We ran r2SCAN ΔSCF on r2SCAN+rVV10 geometries on a surface Hf atom (bonded to 6 O and H; 1.7 Å below the adsorbate-free surface's top heavy atom) beside intact adsorbed Hf(NEt2)4 on OH-terminated m-HfO2(-111) (terminal OH: 2.3 nm⁻², bridging OH: 2.3 nm⁻²) (adsorption density 0.57 nm⁻²) (remark: its lab check passed, but had no case like this; at best metastable, as a reacted form is lower; less sure for a transition metal in a compound) and found that its Hf 4f7/2 BE shift from the substrate line (initial-state part only) is 0.14 eV.

We ran DFT-r2SCAN on a Ga atom (bonded to 4 O; 3.67 Å from the defect) at an O vacancy holding one H (charge +1; as H on metal; the missing O was bonded to 2 Ga and 1 Zn; nearest metals Ga at 1.8 Å, Ga at 1.9 Å, Zn at 2.2 Å, Ga at 2.9 Å and Zn at 3.4 Å) in amorphous In-Ga-Zn oxide (In:Ga:Zn = 1:3:2) (remark: such values missed their lab check; a learned potential made the glass) and found that its ⁷¹Ga quadrupole coupling constant (C_Q) is 10.6 MHz and its quadrupole asymmetry parameter η is 0.14.

When pyridine adsorbed on bare GaP(110) (coverage 0.80 per nm², intact) is calculated with r2SCAN+rVV10, the energy cost of deforming the surface to its adsorbed geometry is 0.23 eV, the molecular deformation energy on adsorption is 0.02 eV, the interaction energy of the deformed adsorbate and surface is -1.70 eV and the nonlocal correlation contribution to the adsorption energy (dispersion) is -0.31 eV.

We ran HSE06 on r2SCAN geometries on an In atom (neighbours O at 2.10, 2.10, 2.11, 2.14 and 2.28 Å; nearest metal In at 3.11 Å; 2.84 Å from the defect) at an O vacancy (charge +2; the missing O was bonded to 2 In and 1 Zn; nearest metals Zn at 2.3 Å, In at 2.3 Å, In at 2.8 Å, In at 3.1 Å and In at 3.2 Å) in amorphous In-Ga-Zn oxide (In:Ga:Zn = 2:1:3) (remark: such values missed their lab check, which had only other elements; a learned potential made the glass) and found that its nuclear quadrupole interaction constant C_Q(¹¹⁵In) is 343 MHz and its quadrupole asymmetry parameter η is 0.31.